Calculated properties

With MACE-MPA-0 (machine-learned potential), we obtain for BaSr3Ti4O12 in No. 38 an energy of formation of -3.28 eV per atom.
With vdW-DF-cx, we obtain for Sr3HfTiO7 in No. 107 (remark: doubtful: it includes the strain energy of another functional's geometry) an energy of formation of -3.38 eV per atom.